DFT results

CuPtF6 (R-3), -2% uniaxial strain along [0001] by PBEsol => calculated energy gap 0.0 eV
Ti2WAl5 (Pmm2) by rev-vdW-DF2 => mean atomic volume 16 A^3/atom
TaNi (P4/mmm), on the lattice of TaPt by PBEsol (remark: without LO-TO splitting) => ω_max(Γ) 139 cm⁻¹
tetragonal IrCaSi₃ (I4mm) by r²SCAN => mean atomic volume 17 A^3/atom
orthorhombic ordered SrAuAs₀.₇₅P₀.₂₅ (Imm2) by PBEsol (remark: without LO-TO splitting) => ω_max(Γ) 309 cm⁻¹
orthorhombic SnNb₂ (Cmmm) by optB88-vdW (remark: without LO-TO splitting) => ω_max(Γ) 229 cm⁻¹
triclinic ordered Zn₀.₅Cd₀.₅SiP₁.₅As₀.₅ (P1) by DD-RSH-CAM => calculated energy gap 2.0 eV
tetragonal SnCd₄Te₅ (I4/mmm) by PBEsol => mean atomic volume 28 A^3/atom
cubic AlCu₂Rh (F4̄3m) by rSCAN (remark: doubtful: it includes the strain energy of another functional's geometry) => formation enthalpy -0.4 eV per atom
trigonal AlGa₂BAs₄ (P3m1) by SCAN (remark: doubtful: it includes the strain energy of another functional's geometry) => formation enthalpy -0.2 eV per atom
monoclinic Ga₂TeS₄ (C2/m) by HSE06+D3 => lattice parameter a 12.27 Å, b lattice parameter 3.707 Å, c 9.355 Å, density 3.820 g/cm³, average distance from each atom to its closest neighbor 2.311 Å, conventional-cell β 126.1 °
triclinic In₂ScKI₅Cl (P1) by PBEsol => lowest zone-centre optic mode frequency (negative when imaginary) 31.18 cm⁻¹, mean electronic dielectric constant ε∞ 4.987, n_avg (long-wavelength limit, mean over directions) 2.233